## α-Al2O3 (R-3c), Os substituting for Al (OsAl), charge -2, spin 1/2, about C1 symmetry, nucleus: O with 4 Al at 1.79 to 2.08 Å, 4.34 Å from the atom with the most spin
HSE06 results
remark: this charge is never the stable one
atomic p spin population ρp (PAW sphere): 0.002 electrons

## monoclinic HfO2 (P2_1/c), Cu interstitial defect adjacent to Al substituting for Hf (Cu_i–Al_Hf), charge +1, spin 1/2, about C1 symmetry, nucleus: O with 1 Cu at 1.92 Å and 3 Hf at 2.12 to 2.18 Å, 1.92 Å from the atom with the most spin
HSE06 results
atomic p spin population ρp (PAW sphere): 0.063 electrons